With ωB97X-D3(BJ), we obtain for the transition state of the gas-phase reaction Hf(CH3O)(MeCp)2(CH3) + Si(NH2)4 → Hf(CH3O)(MeCp)2(NH2) + Si(CH3)(NH2)3 (singlet path; second reactant: a molecular model of an amino group; surface modeled: silicon nitride) (remark: another of the model's groups binds in the highest saddle, which may lie too low) a forming Si–C bond length of 2.46 Å and a Mayer bond order between the bond-forming Si and C atoms of 0.32. Calculations on gaseous SiMe3(OPh) (name: trimethyl(phenoxy)silane) with ωB97X-D3(BJ) yield a distance from the silicon centre to a ligand carbon atom of 1.866 Å, a Si–O interatomic distance of 1.673 Å, a C-Si-C bond angle (min.) of 110 deg, a max. bond angle C-Si-C of 112 deg, a minimum C-Si-O angle of 105 deg and a largest C–Si–O bond angle of 109 deg. Calculations on the second transition state in the aqueous cleavage of the Si-C bond of SiF3-CH3 (a cluster model of a low-k organosilicate) by OH⁻ (2 further explicit waters, etchant at 1 mol/L, associative path; at this point: Si-O forms, Si-C breaks and H transfer) with B3LYP-D4/C-PCM yield a length of the Si–C bond to the leaving group of 2.180 Å, a magnitude of the imaginary vibrational frequency of 1456 cm⁻¹, a forming Si–O bond distance of 1.899 Å and an angle between the incoming and leaving groups at the reaction center of 78 deg. With ωB97X-D3(BJ), we obtain for the In(CH₃)₃ + SiH₂Cl₂ → InH(CH₃)₂ + SiHCl₂CH₃ ligand-exchange transition state in the gas phase (on the singlet potential energy surface) a forming Si–C bond length of 1.98 Å and a Mayer bond order between the bond-forming Si and C atoms of 0.92. With ωB97X-D3(BJ), we obtain for gaseous SiMe(NMe2)3 (name: tris(dimethylamino)(methyl)silane) a distance from the silicon centre to a ligand carbon atom of 1.870 Å, a distance from the silicon centre to a ligand nitrogen atom of 1.724 Å, an angle C-Si-N of 109 deg and a N–Si–N angle of 110 deg. With ωB97X-D3(BJ), we obtain for the transition state of the gas-phase ligand exchange Al(CH3CH(CH3)O)(CH3)2 + SiH3N(CH3)2 → Al(CH3CH(CH3)O)(N(CH3)2)(CH3) + SiH3CH3 (on the singlet potential energy surface) a forming Si–C bond length of 2.17 Å and a Mayer bond order between the bond-forming Si and C atoms of 0.64. With ωB97X-D3(BJ), we obtain for an intermediate of the gas-phase reaction CoCp(CO)2 + Si(CH3)(OSiH3)3 → Co(CH3)(CO)2 + Si(OSiH3)3(cyclo[CHCHCHCHCH]) (singlet, whose only reacting bonds are the old Co-C and the new Co-C; second reactant: a molecular model of a methyl; surface modeled: a low-k organosilicate) a silicon–carbon distance for the bond that the reaction forms of 2.86 Å and a Si-C MBO (bond formed on reaction) of 0.14. With B3LYP-D4/C-PCM, we obtain for the first transition state in the aqueous oxidation of the Si-C bond of Si(OH)3-CH3 (a cluster model of a low-k organosilicate) by peracetic acid (3 further explicit waters, etchant at 1 mol/L, multistep oxidation; at this point: Si-O forms) a length of the Si–C bond to the leaving group of 1.856 Å, a magnitude of the imaginary vibrational frequency of 126 cm⁻¹, a forming Si–O bond distance of 2.343 Å and an angle between the incoming and leaving groups at the reaction center of 80 deg. Calculations on gaseous SiMeEt⁻ (doublet, anion of: ethyl(methyl)silicon) with ωB97X-D3(BJ) yield a distance from the silicon centre to a ligand carbon atom of 1.960 Å and a C–Si–C angle of 95 deg. Calculations on gaseous SiMe(OH)2⁺ (singlet, cation of: dihydroxo(methyl)silicon) with ωB97X-D3(BJ) yield a Si–C interatomic distance of 1.809 Å, a distance from the silicon centre to a ligand oxygen atom of 1.575 Å, a minimum C-Si-O angle of 118 deg, a largest C–Si–O bond angle of 119 deg and an O–Si–O angle of 123 deg. With ωB97X-D3(BJ), we obtain for gaseous Si(nBu)F3⁻ (doublet, anion of: butyltrifluorosilane) (remark: the ion is at best metastable) a distance from the silicon centre to a ligand carbon atom of 1.909 Å, a smallest silicon–fluorine internuclear separation (central atom to ligand) of 1.653 Å, a longest Si(center)–F(ligand) distance of 1.713 Å, a minimum C-Si-F angle of 96 deg, a largest C–Si–F bond angle of 105 deg and a F-Si-F bond angle (min.) of 93 deg. With B3LYP-D4/C-PCM, we obtain for the intermediate in the aqueous cleavage of the Si-C bond of Si(OH)3-CH3 (a cluster model of a low-k organosilicate) by two HF (3 further explicit waters, etchant at 1 mol/L, its parts already together, associative path; at this point: adduct) a length of the Si–C bond to the leaving group of 1.871 Å, a Si-F bond length (entering group) of 1.755 Å and a bond angle between the newly attached and departing groups of 91 deg. Calculations on gas-phase ligand exchange between SiCl(CH₃)₃ and Zn(C₂H₅)₂ to form SiCl(CH₂CH₃)(CH₃)₂ and Zn(C₂H₅)(CH₃) with ωB97X-D3(BJ) yield a Si-C distance (new bond, first product) of 1.87 Å, a BO_Mayer(Si–C) of the new bond in product 1 of 1.09, a Hirshfeld stockholder charge on the first product's silicon atom of 0.39 e, a newly formed Zn–C bond distance in product 2 of 1.94 Å, a Zn-C Mayer BO (bond formed, product 2) of 1.01 and a Zn Hirshfeld charge (product 2) of 0.48 e. Calculations on the gas-phase ligand exchange Si(CH3)3(N(CH3)2) + SiH3N(CH3)2 → Si(CH3)2(N(CH3)2)2 + SiH3CH3 with ωB97X-D3(BJ) yield a reacting Si-C bond length in reactant 1 of 1.87 Å, a Si-C Mayer BO (reacting bond, reactant 1) of 1.13, a Si partial charge in the first reactant (Hirshfeld scheme) of 0.41 e, a length of the reacting Si–N bond in the second reactant of 1.72 Å, a Mayer bond order in reactant 2 of the Si–N bond involved in the reaction of 1.11 and a Hirshfeld partial charge on the Si atom of the second reactant of 0.34 e. Calculations on the first transition state in the aqueous cleavage of the Si-C bond of Si(OH)3-C2H5 (a cluster model of a low-k film, as made or after a plasma) by OH⁻ (3 further explicit waters, etchant at 1 mol/L, associative path; at this point: Si-O forms) with B3LYP-D4/C-PCM yield a length of the Si–C bond to the leaving group of 1.872 Å, a magnitude of the imaginary vibrational frequency of 195 cm⁻¹, a forming Si–O bond distance of 2.330 Å and an angle between the incoming and leaving groups at the reaction center of 85 deg. Calculations on the transition state of the gas-phase ligand exchange Rh(CH2CHCH2)3 + SiH3N(CH3)2 → Rh(CH2CHCH2)2(N(CH3)2) + SiH3CH2CHCH2 (step 1 of the 2-step singlet mechanism) with ωB97X-D3(BJ) yield a silicon–carbon distance for the bond that the reaction forms of 2.18 Å and a Si-C MBO (bond formed on reaction) of 0.61.